## W4Mo3N7 in P-6m2, P-6m2 order with 7% unlike pairs
r2SCAN meta-GGA results
density of states within about 0.4 eV of the Fermi level: 0.532 states/eV per atom
energy relative to the P-6m2 order with 21% unlike pairs: 13.58 meV/atom